{"formula": "H at the coincidence interface of Ru(0001) with two sheets of graphene", "case": "one solute atom per 0.82 nm², matched at 13:16 surface cells, rotated by 13.9°, graphene strained by -1% and -1%", "xc": "rev-vdW-DF2", "remark": "the same calculation in r2SCAN missed its lab check; an idealized interface, with no sites tried inside the graphene", "Rice-Wang cohesion enhancement per segregant atom on the graphene fracture face (negative values indicate embrittlement) [eV]": 1.71}
{"formula": "Cl substituting for Si at the coincidence interface of C54 TiSi2(001) with Ru(0001)", "case": "one solute atom per 0.79 nm², matched at 1:3 surface cells, rotated by 29.9°, Ru strained by 2% and 1.4%, with a the shortest axis and c the longest", "xc": "DFT (PBEsol)", "remark": "the same calculation in r2SCAN missed its lab check; an idealized interface, with no sites tried inside the Ru; a lower, rearranged form isn't counted; the conductor would break within itself first", "Rice-Wang ΔW_sep per solute, solute retained on the cleaved TiSi2 surface (< 0 embrittling) [eV]": -1.77}
{"formula": "niobium at the Σ5 (210)[001] symmetric tilt grain boundary in bcc molybdenum", "case": "one solute atom per 0.89 nm²", "xc": "r2SCAN meta-GGA", "remark": "only its sign was checked against measurements", "Rice-Wang change in work of separation per solute atom, solute left in its as-cleaved position (negative if embrittling) [eV]": 0.06, "change in the Griffith work of interfacial separation due to the solute (solute left at the site where cleavage finds it) [J/m2]": 0.01}
{"formula": "sigma-5 (310)[001] symmetric tilt grain boundary in fcc Ir with P impurity", "case": "one solute atom per 0.94 nm²", "xc": "RPBE", "remark": "only its sign in r2SCAN was checked against measurements", "Rice-Wang change in work of separation per solute atom, solute left in its as-cleaved position (negative if embrittling) [eV]": -1.58}
{"formula": "Al substituting for Co at the coincidence interface of Si-terminated CoSi2(111) with Ru(0001)", "case": "one solute atom per 0.86 nm², matched at 7:13 surface cells, rotated by 5.2°, Ru strained by 2% and 2%", "xc": "DFT (PBEsol)", "remark": "the same calculation in r2SCAN missed its lab check; an idealized interface, with no sites tried inside the Ru; the conductor would break within itself first", "Rice-Wang ΔW_sep per solute, solute retained on the cleaved Ru surface (< 0 embrittling) [eV]": 0.50}
{"formula": "hydrogen interstitial at the coincident-site interface joining CoAl(110) to the Si-terminated 3C-SiC(111) face", "case": "one solute atom per 0.90 nm², matched at 8:11 surface cells, rotated by 12.4°, SiC strained by 3.1% and -3.3%", "xc": "DFT (PBEsol)", "remark": "the same calculation in r2SCAN missed its lab check; an idealized interface, with no sites tried inside the SiC; the host has moments that may be an artifact; the interface was relaxed in a higher electronic state; includes a transfer of charge that parted faces wouldn't have", "Rice-Wang ΔW_sep per solute, solute retained on the cleaved SiC surface (< 0 embrittling) [eV]": -1.26}
{"formula": "Al-site S at the symmetric tilt grain boundary with (112) boundary plane and [1-10] tilt axis in θ-CuAl2", "case": "one solute atom per 0.83 nm²", "xc": "DFT (PBEsol)", "remark": "not checked against measurements; the fracture surfaces are metastable", "Rice-Wang change in work of separation per solute atom, solute left in its as-cleaved position (negative if embrittling) [eV]": -1.31}
{"formula": "Bi at the Σ9 symmetric tilt grain boundary with [1-10] tilt axis and (221) habit plane in fcc Cu", "case": "one solute atom per 0.77 nm²", "xc": "RPBE", "remark": "only its sign in r2SCAN was checked against measurements", "Rice-Wang change in work of separation per solute atom, solute at its most stable site on either fracture surface (negative if embrittling) [eV]": -1.96}
{"formula": "S substituting for W at the coincidence interface of tetragonal WSi2(110) with Si-terminated 3C-SiC(111)", "case": "one solute atom per 0.71 nm², matched at 4:9 surface cells, rotated by 0.2°, SiC strained by -1.7% and -2.5%", "xc": "RPBE", "remark": "the same calculation in r2SCAN missed its lab check; an idealized interface, with no sites tried inside the SiC; includes a transfer of charge that parted faces wouldn't have", "Rice-Wang ΔW_sep per solute, solute retained on the cleaved SiC surface (< 0 embrittling) [eV]": -3.11}
{"formula": "In at the coincidence heterointerface formed by Ta-terminated trigonal Ta2N(0001) and Cu(111)", "case": "one solute atom per 0.72 nm², matched at 13:9 surface cells, rotated by 13.9°, Ta2N strained by -1.2% and -1.2%", "xc": "RPBE", "remark": "the same calculation in r2SCAN missed its lab check; an idealized interface, with no sites tried inside the Ta2N; the conductor would break within itself first", "Rice-Wang ΔW_sep per solute, solute retained on the cleaved Cu surface (< 0 embrittling) [eV]": -0.68}
{"formula": "substitutional Zn on Si sites at the (110) twin boundary of MnP-type NiSi", "case": "one solute atom per 0.68 nm²", "xc": "RPBE", "remark": "not checked against measurements; the fracture surfaces are metastable", "Rice-Wang change in work of separation per solute atom, solute at its most stable site on either fracture surface (negative if embrittling) [eV]": -0.03}
{"formula": "interstitial B at the Σ5 (310)[001] symmetric tilt grain boundary in fluorite NiSi2", "case": "one solute atom per 0.92 nm²", "xc": "RPBE", "remark": "not checked against measurements; the fracture surfaces are metastable; the cut leaves faces that lie above the crystal's plain ones", "Rice-Wang change in work of separation per solute atom, solute at its most stable site on either fracture surface (negative if embrittling) [eV]": -0.01}
{"formula": "Cl at the hcp Ru Σ7 (21-30)[0001] symmetric tilt GB", "case": "one solute atom per 0.61 nm²", "xc": "RPBE", "remark": "only its sign in r2SCAN was checked against measurements; the host has moments that may be an artifact", "Rice-Wang change in work of separation per solute atom, solute left in its as-cleaved position (negative if embrittling) [eV]": -4.38}
{"formula": "C substituting for Si at the coincidence interface of tetragonal MoSi2(110) with Si-terminated 3C-SiC(111)", "case": "one solute atom per 0.71 nm², matched at 4:9 surface cells, rotated by 0.1°, SiC strained by -2% and -2.3%", "xc": "RPBE", "remark": "the same calculation in r2SCAN missed its lab check; an idealized interface, with no sites tried inside the SiC; a lower, rearranged form isn't counted", "Rice-Wang ΔW_sep per solute, solute retained on the cleaved MoSi2 surface (< 0 embrittling) [eV]": 0.10}
{"formula": "B at the coherent Ir(111)/Ru(0001) interface", "case": "one solute atom per 0.77 nm², matched at 1:1 surface cells, rotated by 0°, Ru strained by 0.5% and 0.5%", "xc": "DFT (PBEsol)", "remark": "the same calculation in r2SCAN missed its lab check; an idealized interface, with no sites tried inside the Ru; the conductor would break within itself first", "Rice-Wang ΔW_sep per solute, solute retained on the cleaved Ir surface (< 0 embrittling) [eV]": -1.04}
{"formula": "C at the coincidence interface of Cu(001) with TiN(001)", "case": "one solute atom per 0.83 nm², matched at 13:9 surface cells, rotated by 33.7°, TiN strained by 1.5% and 1.5%", "xc": "DFT (PBEsol)", "remark": "the same calculation in r2SCAN missed its lab check; an idealized interface, with no sites tried inside the TiN", "Rice-Wang ΔW_sep per solute, solute retained on the cleaved TiN surface (< 0 embrittling) [eV]": 0.95}
{"formula": "titanium at the coincidence-lattice interface between Ru(0001) and the Si-terminated (111) face of cubic 3C-SiC", "case": "one solute atom per 0.76 nm², matched at 4:3 surface cells, rotated by 30°, SiC strained by 1.4% and 1.4%", "xc": "r2SCAN meta-GGA", "remark": "this method missed its lab check; an idealized interface, with no sites tried inside the SiC; a lower, rearranged form on a fracture surface isn't counted", "Rice-Wang ΔW_sep per solute, solute retained on the cleaved Ru surface (< 0 embrittling) [eV]": 0.50, "change in the Griffith work of interfacial separation due to the solute (solute on the Ru fracture surface) [J/m2]": 0.11}
{"formula": "Al-site Mn at the [001] symmetric tilt Σ5 (210) boundary in the L1₂ intermetallic Al3Sc", "case": "one solute atom per 1.12 nm²", "xc": "RPBE", "remark": "not checked against measurements", "Rice-Wang change in work of separation per solute atom, solute left in its as-cleaved position (negative if embrittling) [eV]": 1.23}
{"formula": "P substituting for Al at the NiAl(110)/Si-terminated 3C-SiC(111) coincidence interface", "case": "one solute atom per 1.16 nm², matched at 10:14 surface cells, rotated by 10.9°, SiC strained by 1.4% and -0.6%", "xc": "RPBE", "remark": "the same calculation in r2SCAN missed its lab check; an idealized interface, with no sites tried inside the SiC; includes a transfer of charge that parted faces wouldn't have", "Rice-Wang ΔW_sep per solute, solute retained on the cleaved SiC surface (< 0 embrittling) [eV]": -0.07}
{"formula": "interstitial boron impurity at the Σ5 (310)[001] symmetric tilt grain boundary of CsCl-type RuAl", "case": "one solute atom per 0.84 nm²", "xc": "r2SCAN meta-GGA", "remark": "not checked against measurements", "Rice-Wang change in work of separation per solute atom, solute at its most stable site on either fracture surface (negative if embrittling) [eV]": 0.12, "ΔW_sep (solute at its lowest-energy fracture-surface site) [J/m2]": 0.02, "surface binding energy of the solute with respect to an interstitial site in bulk RuAl, most stable site on either fracture surface, negative for binding [eV]": -1.24}
{"formula": "antimony substituting for silicon at the Σ5 (310)[001] symmetric tilt grain boundary in fluorite CoSi2", "case": "one solute atom per 0.89 nm²", "xc": "r2SCAN meta-GGA", "remark": "not checked against measurements; the host has moments that may be an artifact; the fracture surfaces are metastable", "Rice-Wang change in work of separation per solute atom, solute at its most stable site on either fracture surface (negative if embrittling) [eV]": -2.03, "ΔW_sep (solute at its lowest-energy fracture-surface site) [J/m2]": -0.36, "E_seg^FS (substitutional in bulk CoSi2 → lowest-energy site on either fracture surface, negative = bound) [eV]": -2.78}
{"formula": "S at the Σ9 symmetric tilt grain boundary with [1-10] tilt axis and (221) habit plane in fcc Ag", "case": "one solute atom per 0.76 nm²", "xc": "r2SCAN meta-GGA", "remark": "only its sign was checked against measurements", "Rice-Wang change in work of separation per solute atom, solute left in its as-cleaved position (negative if embrittling) [eV]": -0.74, "change in the Griffith work of interfacial separation due to the solute (solute left at the site where cleavage finds it) [J/m2]": -0.16}
{"formula": "H interstitial at the coincidence-lattice interface between Al3Sc(111) and Ti(0001)", "case": "one solute atom per 0.87 nm², matched at 1:4 surface cells, rotated by 0°, Ti strained by -1.6% and -1.6%", "xc": "RPBE", "remark": "the same calculation in r2SCAN missed its lab check; an idealized interface, with no sites tried inside the Ti; the conductor would break within itself first", "Rice-Wang ΔW_sep per solute, solute retained on the cleaved Al3Sc surface (< 0 embrittling) [eV]": 0.21}
{"formula": "interstitial B at the metastable form of the coincidence interface of tetragonal MoSi2(110) with O-terminated α-quartz SiO2(0001)", "case": "one solute atom per 1.59 nm², matched at 9:7 surface cells, rotated by 19°, SiO2 strained by 4.4% and 4%", "xc": "r2SCAN meta-GGA", "remark": "this method missed its lab check; an idealized interface, with no sites tried inside the SiO2; the partner has distorted; the clean interface may be only metastable; the host has moments that may be an artifact; the conductor would break within itself first; the fracture surfaces are metastable; the bare oxygen-rich face may have a lower form", "Rice-Wang ΔW_sep per solute, solute retained on the cleaved MoSi2 surface (< 0 embrittling) [eV]": -0.32, "change in work of separation per unit area, solute on the MoSi2 fracture surface [J/m2]": -0.03}
{"formula": "interstitial C at the coincidence interface of tetragonal MoSi2(110) with N-terminated WC-type TaN(0001)", "case": "one solute atom per 0.71 nm², matched at 4:9 surface cells, rotated by 0.1°, TaN strained by 2.8% and 2.5%", "xc": "RPBE", "remark": "the same calculation in r2SCAN missed its lab check; an idealized interface, with no sites tried inside the TaN; the fracture surfaces are metastable", "Rice-Wang ΔW_sep per solute, solute retained on the cleaved TaN surface (< 0 embrittling) [eV]": 1.07}
{"formula": "Mn at the fcc Rh Σ7 (321)[-111] symmetric tilt GB", "case": "one solute atom per 0.81 nm²", "xc": "DFT (PBEsol)", "remark": "only its sign in r2SCAN was checked against measurements", "Rice-Wang change in work of separation per solute atom, solute at its most stable site on either fracture surface (negative if embrittling) [eV]": -0.32}
{"formula": "Cl substituting for Si at the metastable form of the coincidence interface of C54 TiSi2(001) with N-terminated wurtzite AlN(000-1)", "case": "one solute atom per 0.79 nm², matched at 4:9 surface cells, rotated by 0.1°, AlN strained by 2.5% and 1.9%, with a the shortest axis and c the longest", "xc": "RPBE", "remark": "the same calculation in r2SCAN missed its lab check; an idealized interface, with no sites tried inside the AlN; the clean interface may be only metastable; the conductor would break within itself first; includes a transfer of charge that parted faces wouldn't have", "Rice-Wang ΔW_sep per solute, solute retained on the cleaved AlN surface (< 0 embrittling) [eV]": 0.13}
{"formula": "B substituting for Si at the coincidence interface of Si-terminated CoSi2(111) with Si-terminated 3C-SiC(111)", "case": "one solute atom per 1.10 nm², matched at 9:13 surface cells, rotated by 13.9°, SiC strained by 1.5% and 1.5%", "xc": "r2SCAN meta-GGA", "remark": "this method missed its lab check; an idealized interface, with no sites tried inside the SiC; includes a transfer of charge that parted faces wouldn't have", "Rice-Wang ΔW_sep per solute, solute retained on the cleaved SiC surface (< 0 embrittling) [eV]": 0.84, "change in work of separation per unit area, solute on the SiC fracture surface [J/m2]": 0.12}
{"formula": "Mn_Al substitutional defect at the coincidence-site interface of RuAl(110) and TiN(111) with Ti termination of TiN", "case": "one solute atom per 1.64 nm², matched at 13:21 surface cells, rotated by 11.3°, TiN strained by 1.7% and -1.2%", "xc": "DFT (PBEsol)", "remark": "the same calculation in r2SCAN missed its lab check; an idealized interface, with no sites tried inside the TiN; the conductor would break within itself first", "Rice-Wang ΔW_sep per solute, solute retained on the cleaved RuAl surface (< 0 embrittling) [eV]": -0.07}
{"formula": "Cl at the coherent Rh(111)/Ru(0001) interface", "case": "one solute atom per 0.75 nm², matched at 1:1 surface cells, rotated by 0°, Ru strained by -0.6% and -0.6%", "xc": "r2SCAN meta-GGA", "remark": "this method missed its lab check; an idealized interface, with no sites tried inside the Ru; the host has moments that may be an artifact; the conductor would break within itself first", "Rice-Wang ΔW_sep per solute, solute retained on the cleaved Rh surface (< 0 embrittling) [eV]": -4.84, "change in the Griffith work of interfacial separation due to the solute (solute on the Rh fracture surface) [J/m2]": -1.03}
{"formula": "interstitial O at the coincidence interface of Al3Sc(111) with N-terminated TiN(111)", "case": "one solute atom per 0.87 nm², matched at 1:4 surface cells, rotated by 0°, TiN strained by -3.4% and -3.4%", "xc": "DFT (PBEsol)", "remark": "the same calculation in r2SCAN missed its lab check; an idealized interface, with no sites tried inside the TiN; the fracture surfaces are metastable; the conductor would break within itself first", "Rice-Wang ΔW_sep per solute, solute retained on the cleaved Al3Sc surface (< 0 embrittling) [eV]": -0.71}
{"formula": "F at the coincidence interface of Mo(110) with Ti(0001)", "case": "one solute atom per 1.05 nm², matched at 15:14 surface cells, rotated by 0.4°, Ti strained by 1.4% and -0.6%", "xc": "RPBE", "remark": "the same calculation in r2SCAN missed its lab check; an idealized interface, with no sites tried inside the Ti; the partner has distorted; a lower, rearranged form isn't counted; the host has moments that may be an artifact", "Rice-Wang ΔW_sep per solute, solute retained on the cleaved Mo surface (< 0 embrittling) [eV]": -0.63}